{"formula": "a single Ni adatom on Mo(100)", "xc": "PBEsol", "remark": "the same calculation in r2SCAN+rVV10 missed its lab check on barriers; probably depends on the cell's size", "barrier for replacement of a surface-layer atom by the adatom (exchange process) [eV]": 1.076}
{"formula": "single Ru adatom on one pseudomorphic layer of Pd grown on Cu(100)", "xc": "RPBE", "remark": "not checked against measurements; the adatom is metastable, as it's lower once it enters or rearranges the surface; the adatom is partly embedded, or the surface buckles under it; probably depends on the cell's size; the added element's arrangement is assumed", "barrier for replacement of a surface-layer atom by the adatom (exchange process) [eV]": 0.403}